Simulation summary

According to rev-vdW-DF2, Zn in place of one Si atom 5.0 Å below the Ni/Si-terminated NiSi(010) surface (axes b < a < c) has a signed vertical distance of Zn above the clean slab's top atoms of -4.95 Å, an off-center displacement of Zn of 0.06 Å, a distance from the zinc atom to its nearest nickel neighbor of 2.39 Å, a distance from the zinc atom to its nearest silicon neighbor of 2.66 Å, a QTAIM charge of Zn of 0.27 e and a largest atomic displacement in the host lattice of 0.15 Å.